{"compound": "AlN", "system": "Zn-Zn pair (Zn(Al)–Zn(Al)), lowest-energy configuration for each charge state", "method": "r2SCAN meta-GGA", "remark": "the spin is unsure; its two charges lie on unlike sites or axes; one charge would lose its carrier to a band; not checked against measurements", "E(0/+) - E_VBM [eV]": -0.02, "pressure coefficient of ε(+1/0) − E_V [meV/GPa]": -1, "pressure coefficient of the (+1/0) transition level relative to the conduction band, as depth below the CBM [meV/GPa]": 44}
{"compound": "amorphous Ga-Zn mixed oxide with a molar Ga-to-Zn ratio of 1:5", "system": "O atom (of a hydroxyl; neighbours Zn at 2.00 Å (which has 4 O), Zn at 2.01 Å (4 O), Zn at 2.04 Å (4 O); H at 0.975 Å; 0.98 Å from the defect) at interstitial H (charge -1; as a hydroxyl; nearest metals Zn at 2.2 Å, Zn at 2.4 Å, Zn at 2.4 Å, Zn at 2.4 Å and Zn at 2.8 Å)", "method": "HSE06 on r2SCAN geometries", "remark": "such values missed their lab check; a learned potential made the glass; it may ionize in a larger cell; metals trap two of the electrons, and in HSE06 such forms are almost never as stable as charge +1; includes a lasting rearrangement of the glass", "¹⁷O C_Q [MHz]": -5.69, "electric-field-gradient (EFG) asymmetry η": 0.07}
{"compound": "h-BN", "space_group": "P63/mmc", "system": "vacancy-Mg pair (V(N)–Mg(B)), at the measured lattice, charge -1, spin 1/2, about Cs symmetry, nucleus: B with 3 N at 1.43 Å, 2.42 Å from the atom with the most spin", "method": "HSE06 hybrid DFT", "¹¹B quadrupolar coupling constant C_Q [MHz]": 3.60, "EFG asymmetry (V_xx − V_yy)/V_zz": 0.03, "Voronoi spin population of the atom [electrons]": 0.044, "N_s↑ − N_s↓ in the atom's PAW sphere [electrons]": 0.002, "atomic p spin population ρ_p (PAW sphere) [electrons]": 0.027}
{"compound": "m-HfO2", "system": "vacancy-Ba pair (V(O)–Ba(Hf)), O site surrounded by 3 Hf atoms averaging 2.08 Å away, m_tot(q = -1) = 1 μB, m_tot(q = -2) = 0 μB", "method": "HSE06 hybrid DFT", "generalized coordinate change ΔQ, charge states -1/-2 [amu^½ Å]": 2.95, "peak atomic displacement for the -1/-2 charge-state pair [Å]": 0.16}
{"compound": "alpha-Al2O3", "system": "Co-on-Al substitution, spin-polarized, total moment 1 μB at charge state +1 and 0 μB at charge state 0", "method": "HISS", "remark": "such barriers missed their lab check, and real ones can be far lower", "classical hole capture barrier at charge 0 from the configuration coordinate diagram [eV]": 0.04, "Marcus barrier for hole capture in charge state 0 [eV]": 0.03}
{"compound": "single C atom on free-standing single-layer 1H-WS2 with a monovacancy in the upper S plane", "method": "rev-vdW-DF2 on r2SCAN+rVV10 geometries", "remark": "barely checked against measurements", "change in adsorption energy from the pristine sheet to the deepest site, negative if more strongly bound [eV]": -5.29}
{"compound": "NbSi2", "space_group": "P6222", "system": "free-standing 2.2 nm thick (0001) film, 10 atomic layers, 300 K, current along [11-20]", "method": "RPBE on rescaled r2SCAN geometries", "remark": "not checked against measurements", "conductance per unit width in the ballistic limit [G₀/nm]": 10.3, "G_ballistic/A [×10¹⁵ S/m²]": 0.362, "ballistic G/A as a fraction of the bulk value": 1.02, "bulk-normalized conductivity (CRTA, same τ as bulk)": 0.690}
{"compound": "Nb in hcp Ru at the symmetric tilt grain boundary with boundary plane (11-22) and rotation axis [1-100]", "system": "Ru substitutional site, 1.2 Å off the boundary plane, 1 solute/0.95 nm²", "method": "r2SCAN meta-GGA", "remark": "this method missed its lab check", "segregation energy relative to a substitutional site in bulk Ru (negative = favorable segregation) [eV]": -0.17}